DFT results

AM05 gives orthorhombic AgSr<sub>2</sub> [Pnnm] (at 1 GPa) (remark: without LO-TO splitting) a highest phonon wavenumber at q = 0 (without LO–TO splitting) of 151 cm⁻¹.

LDA predicts that trigonal Nb<sub>2</sub>Li<sub>2</sub>Se<sub>3</sub>S [P3m1] has a second-order elastic constant C<sub>13</sub> of 42.15 GPa, a second-order elastic constant C<sub>33</sub> of 120.3 GPa, a second-order elastic constant C<sub>44</sub> of 52.31 GPa, a ν<sub>VRH</sub> of 0.216, a longitudinal acoustic velocity (polycrystalline average) of 5.182 km/s and a S-wave velocity of the polycrystalline material of 3.119 km/s.

r²SCAN predicts that monoclinic Al<sub>2</sub>InScN<sub>4</sub> [C2/m] (remark: without LO-TO splitting) has a highest phonon wavenumber at q = 0 (without LO–TO splitting) of 675 cm⁻¹.

r²SCAN predicts that pyrite-type RuTe<sub>2</sub> (at 3 GPa) has a Voigt–Reuss–Hill shear modulus of 90.07 GPa, a VRH Young's modulus of 221.2 GPa, a second-order elastic constant C<sub>11</sub> of 288.9 GPa, a second-order elastic constant C<sub>12</sub> of 58.93 GPa and a second-order elastic constant C<sub>44</sub> of 76.44 GPa.

PET-OMat-S (machine-learned potential) gives PbSi4C [Imm2] a formation energy of 0.48 eV per atom.

EV93 gives tetragonal CdZnGeSe<sub>4</sub> [I-4] (remark: doubtful) a harmonic mean of the directional hole effective masses of 1.164 m0.

LDA predicts that NbCo4Al [F-43m] (-0.75% uniaxial strain along [001]) has a cell volume per atom of 11.4 Å³ per atom.

PBEsol predicts that tetragonal Cu<sub>3</sub>CaSi [I4mm] has a near-Fermi-level density of states (DOS, window half-width ≈ 0.2 eV) of 0.423 states/eV per atom, a Voigt–Reuss–Hill shear modulus of 26.36 GPa, a VRH Young's modulus of 72.36 GPa, a second-order elastic constant C<sub>11</sub> of 155.8 GPa, a second-order elastic constant C<sub>12</sub> of 32.39 GPa and a second-order elastic constant C<sub>13</sub> of 90.77 GPa.